Simulation summary

Calculations on Ba₂AgO₂Cl [R-3m] with r²SCAN+rVV10 yield a magnetic moment of 0.0 Bohr magnetons per atom.
Calculations on LiTiPtIn [F-43m] with r²SCAN yield a static εr of 30.
With time-dependent r²SCAN, we obtain for Os2Ir7C [P-6m2] a main EELS peak energy (TDDFT) of 33.7 eV.
With r²SCAN+rVV10, we obtain for cesium hydrogen sulfate [P2₁/m] a potential well depth ΔE of the polar state of 0.0 meV atom⁻¹ and a polarisation reversal barrier of 0.0 meV atom⁻¹.
With r²SCAN+rVV10, we obtain for Zr₄P₃Te₂ [R3m] a current spin polarisation (positive for majority spin) of 0.0 %, an rms Fermi velocity of 4.51 10⁵ m/s, an ωp,min over all directions of 1.49 eV, a resistivity–MFP product of 28.4 10⁻¹⁶ Ω m², a best-axis resistivity scaling figure of merit ρ0 × λ of 21.5 10⁻¹⁶ Ω m² and a resistivity–mean free path product along the least favorable axis of 79.3 10⁻¹⁶ Ω m².
With r²SCAN, we obtain for brannerite-type magnesium metavanadate [C2/m] a high-frequency dielectric constant ε∞ of 4.67, a frequency of the lowest-lying optical mode of 158 cm⁻¹, a frequency of the highest optical mode at the Γ point (LO–TO splitting included) of 1014 cm⁻¹ and a polar coupling factor 1/ε(∞) − 1/ε(0) of 0.144.
Calculations on copper silver selenide [Cmme] with HSE06 yield a ΔEf of -0.2 eV atom⁻¹.
With GGA-PBEsol, we obtain for SrCu₂GeAs [I4mm] an electrical resistivity due to phonon scattering at 300 K along the least resistive direction of 16.39 uOhm cm, a maximum-to-minimum directional resistivity ratio of 1.17, a ρph(77 K) from Ziman's resistivity formula of 3.25 uOhm cm, a phonon-limited TCR at 300 K of 0.35 % per K, an electron mean free time in the Drude model at 300 K of 13.9 fs and a DFT-PBEsol intraband plasma frequency of 4.51 eV.
With r²SCAN, we obtain for Nb₂AlB₂ [P4/mbm] a mass density of 6.53 g/cm3, an energy relative to competing phases of 180 meV atom⁻¹, a cohesive energy of 6.32 eV atom⁻¹ and a density of states at the Fermi level of 0.67 per eV per atom.
With r²SCAN, we obtain for LaIr₃Si₂ [P6/mmm] a magnetic moment of 0.0 Bohr magnetons per atom.
Calculations on HfZrSeS5 [Pm] with r²SCAN yield a mass density of 4.80 g/cm3, an energy relative to competing phases of 21 meV atom⁻¹ and a cohesive energy of 5.03 eV atom⁻¹.
With PBEsol, Reuss's bound at 300 K, we obtain for Hf₂Ti₄CN [Immm] a bulk modulus in the Reuss approximation at 300 K calculated with the PBEsol functional of 142 GPa.
Calculations on CaCuSb [P63/mmc] with r²SCAN+rVV10 yield a mass density of 5.43 g/cm3, an energy relative to competing phases of -58 meV atom⁻¹ and a cohesive energy of 3.83 eV atom⁻¹.
Calculations on ammonia gallane [P2₁/m] with HSE06+D3 yield a magnetic moment of 0.0 Bohr magnetons per atom.
Calculations on lead tellurite [P4₁] (temperature: 300) with r²SCAN yield a largest principal value of the r2SCAN BTE lattice thermal conductivity tensor at 300 K of 0.80 W/m-K, a smallest eigenvalue of the κL tensor at 300 K (r2SCAN-BTE) of 0.64 W/m-K, a max-to-min anisotropy ratio of the phonon thermal conductivity at 300 K from r²SCAN BTE calculations of 1.26, a direction-averaged phonon thermal conductivity of the isotopically pure crystal at 300 K from the Boltzmann transport equation with r2SCAN of 0.69 W/m-K, a mean fractional phonon linewidth ⟨Γ/ω⟩ at T = 300 K from r²SCAN of 7.2 % and a r2SCAN coherence fraction κC/(κP + κC) at 300 K of 43 %.
Calculations on Dy₂Sc₃S₆ [P-31c] with r²SCAN yield an atomic volume of 21 Å3/atom.